Compound & Space group & System & experiment & Method & Remark & Result \\
\hline
MgSnO3 & Pnma & - & - & DFT (r2SCAN) & - & mass per unit volume 5.774 g/cc; mean nearest-neighbour distance 2.034 Å; a 5.397 Å; b-axis lattice constant 7.737 Å; lattice parameter c 5.263 Å; average distance from the Mg site to its 8 nearest neighbors 2.385 Å \\
MgZnCo$_{2}$F$_{10}$ & C2, #5 & - & - & DFT (r2SCAN) & - & mass per unit volume 3.944 g/cc; mean nearest-neighbour distance 1.896 Å; a 8.392 Å; b-axis lattice constant 6.102 Å; lattice parameter c 7.278 Å; conventional unit cell angle β 116.1 deg \\
In$_{3}$Al$_{5}$Sb$_{8}$ & P3m1, #156 & - & - & DFT (r2SCAN) & - & mass per unit volume 4.776 g/cc; mean nearest-neighbour distance 2.713 Å; a 4.455 Å; lattice parameter c 29.40 Å; average distance from the Sb site to its 4 nearest neighbors 2.739 Å \\
Ba$_{2}$TaTiO$_{6}$ & Fm-3m, #225 & - & - & DFT (PBEsol) & - & mass per unit volume 7.554 g/cc; mean nearest-neighbour distance 2.186 Å; a 8.078 Å; average distance from the Ta site to its 6 nearest neighbors 2.019 Å \\
ZnCdSe$_{2}$ & P3m1, #156 & - & - & DFT (PBEsol) & - & mass per unit volume 5.541 g/cc; mean nearest-neighbour distance 2.491 Å; a 4.124 Å; lattice parameter c 6.830 Å; average distance from the Zn site to its 4 nearest neighbors 2.479 Å \\
ZrSi$_{3}$N$_{4}$ & R-3m, #166 & - & - & DFT (PBE) & - & mass per unit volume 5.046 g/cc; mean nearest-neighbour distance 1.991 Å; a 2.902 Å; lattice parameter c 31.35 Å; average distance from the Si site to its 6 nearest neighbors 2.025 Å \\
V$_{2}$HfSi & Fm-3m, #225 & +3% [001] uniaxial strain & - & DFT (PBEsol) & doubtful & mass per unit volume 8.876 g/cc; mean nearest-neighbour distance 2.657 Å; smallest first-neighbour distance of vanadium 2.657 Å; longest V bond length in the first coordination shell 2.657 Å; avg. transverse strain ε$_{T}$ -1.309 % \\
ZnZrO$_{2}$Se & P4/mmm, #123 & - & - & DFT (PBEsol) & - & mass per unit volume 4.988 g/cc; mean nearest-neighbour distance 2.313 Å; a 3.969 Å; lattice parameter c 5.656 Å; average distance from the Zn site to its 4 nearest neighbors 2.806 Å \\
CaMnSb$_{2}$ & I4/mmm, #139 & pressurized to 8 GPa & CaMnSb2 (SrZnSb2 type, Pnma) at ambient pressure: density 5.43 g/cm³ (single crystal, X-ray density, X-ray diffraction) & DFT (r2SCAN) & - & mass per unit volume 6.194 g/cc; mean nearest-neighbour distance 2.872 Å; average distance from the Ca site to its 12 nearest neighbors 3.269 Å \\
CsTlF$_{3}$ & Fm-3m, #225 & (001) plane strained biaxially by +2% & - & DFT (LDA) & - & mass per unit volume 6.267 g/cc; mean nearest-neighbour distance 2.426 Å; smallest first-neighbour distance of cesium 3.321 Å; longest Cs bond length in the first coordination shell 3.367 Å; strain perpendicular to the (001) plane -0.944 % \\
Ru$_{2}$GeSi & Pmn2$_{1}$, #31 & - & - & DFT (PBEsol) & - & mass per unit volume 9.058 g/cc; mean nearest-neighbour distance 2.454 Å; a 2.975 Å; b-axis lattice constant 5.861 Å; lattice parameter c 6.370 Å; average distance from the Ru site to its 10 nearest neighbors 2.658 Å \\
Pb$_{3}$C$_{2}$Ge & I-4m2, #119 & - & - & DFT (PBEsol) & - & mass per unit volume 8.814 g/cc; mean nearest-neighbour distance 2.395 Å; a 3.884 Å; lattice parameter c 17.94 Å; mean first-shell distance at the Pb site 2.334 Å \\